Simulation summary

Within r2SCAN+rVV10, Al_6 cluster on 1L-MoS2 (lowest-energy structure lying parallel to the surface) is found to have a shortest Al-Al distance in the cluster of 2.62 Å, a d_min(S_surf) of 2.34 Å, a qB(cluster) of 2.14 e, a net Hirshfeld spin moment of the cluster of 0.0 μ_B and a cluster/support interaction energy with the isolated cluster kept at its adsorbed geometry (positive for attraction) of 2.82 eV.
Within r2SCAN+rVV10, an adsorbed aluminum cluster of 6 atoms on graphene (lowest-energy structure lying parallel to the surface) is found to have a shortest Al-Al distance in the cluster of 2.47 Å, a d_min(C_surf) of 3.48 Å, a net Hirshfeld spin moment of the cluster of 0.0 μ_B and a cluster/support interaction energy with the isolated cluster kept at its adsorbed geometry (positive for attraction) of 0.82 eV.
Within r2SCAN+rVV10, Al_2 cluster on the clean TiN(100) surface (lowest-energy structure lying parallel to the surface) is found to have a shortest Al-Al distance in the cluster of 2.77 Å, a d_min(N_surf) of 1.94 Å, a qB(cluster) of 0.66 e, a net Hirshfeld spin moment of the cluster of 0.0 μ_B and a cluster/support interaction energy with the isolated cluster kept at its adsorbed geometry (positive for attraction) of 4.87 eV.
Within r2SCAN+rVV10, supported Al_6 cluster on bare β-phase Si3N4(0001) (lowest-energy structure lying parallel to the surface) (remark: the surface is metastable, as it has a lower form; the flat form isn't level) is found to have a shortest Al-Al distance in the cluster of 2.49 Å, a d_min(N_surf) of 1.83 Å, a qB(cluster) of 7.18 e, a net Hirshfeld spin moment of the cluster of 0.0 μ_B and a cluster/support interaction energy with the isolated cluster kept at its adsorbed geometry (positive for attraction) of 18.35 eV.